DFT results

CSi$_3$ [R3m, rhombohedral], (11$\bar{2}$0) face, 6.7 Å film by PBE (remark: doubtful: it includes the strain energy of another functional's geometry) => surface energy 0.96 J/m2
NH4CdCl3-type rubidium lead iodide, (010) face, 9.5 Å film by PBEsol => surface energy 0.17 J/m2
PbCdTe$_2$ (lead cadmium telluride) [R$\bar{3}$m, rhombohedral], (11$\bar{2}$0) face, 6.6 Å film by MACE-MPA-0 (machine-learned potential) => surface energy 0.28 J/m2
TiVGe$_4$ (titanium vanadium germanide) [F222, orthorhombic], (110) face, 8.5 Å film by r2SCAN (remark: doubtful: it includes the strain energy of another functional's geometry) => surface energy 1.52 J/m2
L12 NiFe$_3$, (111) face, 4.0 Å film by EAM (force field) => surface energy 1.40 J/m2
In4NP3 [R3m], (11-20) surface, 10.2 Å film by PBE => surface energy 0.44 J/m2
TiVSi4 [P21/m], (010) surface, 3.6 Å film by PBEsol (remark: doubtful: it includes the strain energy of another functional's geometry) => surface energy 1.86 J/m2
GeSiO$_4$ [P$\bar{4}$2$_1$m, tetragonal], (001) face, 11.2 Å film by PBEsol => surface energy 2.65 J/m2